Fe2HfF8 in I-42m, (110)-oriented surface, 10.4 Å film by GGA-PBEsol (remark: doubtful: the cell isn't fully relaxed) => calculated band gap 0.03 eV
Fe2Pt3 in Fdd2, (100)-oriented surface, 9.2 Å film by HSE06 hybrid DFT => calculated band gap 0.00 eV
BeZnS2 in Pna2_1, (100)-oriented surface, 9.3 Å film by HISS => calculated band gap 4.85 eV
Hf3TiNb2CoSb2 in Amm2 by OFR2 => calculated band gap 0.00 eV
HgZn2S2Se in R3m, (11-20) surface, 9.8 Å film by HISS => calculated band gap 2.45 eV
K5AuCl4 in C2/m, (010)-oriented surface, 4.4 Å film by HSE06 hybrid DFT => calculated band gap 4.02 eV
Ti2GaGe3 in Amm2 by GGA-PBEsol => calculated band gap 0.00 eV
PbSe in P63/mmc by HSE06 hybrid DFT => calculated band gap 0.17 eV; vs lab value: PbSe (cubic, Fm-3m): band gap 0.27 eV (300 K)
Cs3H2F in I4/mmm, (100)-oriented surface, 4.3 Å film by HLE17 => calculated band gap 3.32 eV
Ag3CuAl3 in I4mm by HISS => calculated band gap 0.00 eV
ScInGaAlAs4 in Pm by DFT-LDA => calculated band gap 0.46 eV
YZr2Ga in Cmcm, (001) surface, 8.3 Å film by r2SCAN meta-GGA => calculated band gap 0.00 eV
Hf2NiGe2 in C2/m, (001)-oriented surface, 8.5 Å film by GGA-PBEsol => calculated band gap 0.00 eV
ordered Ge0.5Si0.5O2 in P-42_1m, (001)-oriented surface, 5.6 Å film by PBE0@PBE => calculated band gap 5.70 eV
Ti8ZnSb2 in C2/m, (001) surface, 19.1 Å film by HISS => calculated band gap 0.00 eV
TiTa2NbMo4 in R-3m, (11-20) surface, 4.5 Å film by r2SCAN+SOC => calculated band gap 0.00 eV